Y3Se2 (P-3m1) was studied in HSE06, where its calculated band gap equals 0.0 eV.
Within r2SCAN, SrCaCu₂Si₂ (#164) is found to have a field gradient Vzz (Si) of -1.00 ×10²¹ V/m² and a field gradient's asymmetry (Si) of 0.00.
Ca₃PbTe₄ (#47) was studied in r2SCAN+SOC, where its valence spin splitting equals 0.00 meV, its valence spin splitting coefficient α equals 0.00 eV Å, its conduction spin splitting equals 0.00 meV and its conduction spin splitting coefficient α equals 0.00 eV Å.
CsKSiTe2Se (C2/m) was studied in r2SCAN+rVV10, where its volume equals 38 Å³ per atom.
YScAl2 (P4/mmm) was studied in r2SCAN, where its formation energy equals -0.4 eV per atom.
hexagonal RbZnF₃ (#194) was studied in r2SCAN+SOC, where its valence spin splitting equals 0.00 meV, its valence spin splitting coefficient α equals 0.00 eV Å, its conduction spin splitting equals 0.00 meV and its conduction spin splitting coefficient α equals 0.00 eV Å.
Within r2SCAN, ZrNbNiP (P21/m) is found to have an absorption of a small sphere in water (400 to 700 nm) of 12 μm²/μm³ and an absorption of a small sphere in water (700 to 1350 nm) of 5.5 μm²/μm³.
BaAg₂F₆ (#15) was studied in r2SCAN, where its net magnetic moment equals 0.0 μB per atom.
beta-Nb₂C was studied in r2SCAN, where its field gradient Vzz (Nb) equals -9.64 ×10²¹ V/m², its field gradient's asymmetry (Nb) equals 0.81, its quadrupole coupling size (Nb) equals 74.6 MHz and its highest NQR line (Nb) equals 11.7 MHz.
Zr9V4S (Cmcm) was studied in r2SCAN, where its nearest neighbours (Zr–S) equals 2.61 Å, its nearest neighbours (V–V) equals 2.66 Å and its nearest neighbours (Zr–V) equals 2.82 Å.
Within r2SCAN, Gd3Ag3Ge2Si (P-62m) is found to have a volume of 21 Å³ per atom.
Within r2SCAN, YRuPd2B (P4/mmm) is found to have a colour CIELAB (L*) of 79, a colour CIELAB (a*) of -3, a colour CIELAB (b*) of 2 and a colour CIELAB (C*) of 3.